We ran HSE on As1 Ca2 Cu2 P1 [P6̄m2, no. 187] (under uniaxial strain of +1.6% in the [11̄00] direction) and found that its cell volume per atom is 19.5 Å³/atom.

We ran r²SCAN on Au1 In1 [P6₃/mmc, no. 194] and found that its density is 11.57 g/cm3, its mean NN distance is 2.832 Å, its length of lattice vector a is 4.282 Å, its unit-cell edge length c is 5.636 Å and its ⟨dNN⟩ (In site, 6-fold coordination) is 2.845 Å.

We ran GGA-PBEsol on ZnHfPtPd [F-43m] (on the lattice of MgHfPtPd) and found that its average DOS within approximately ±0.2 eV of the Fermi level is 0.518 states/eV per atom, its mean Fermi speed is 5.807 10⁵ m/s, its unscreened plasma energy averaged over polarisation directions is 5.426 eV and its product of resistivity and electron mean free path, averaged over directions is 10.34 10⁻¹⁶ Ω m².

When Au1 P1 Sr2 [R3̄m, no. 166] is calculated with r²SCAN, the directional harmonic mean hole mass ⟨1/mh*⟩⁻¹ is 0.722 mₑ.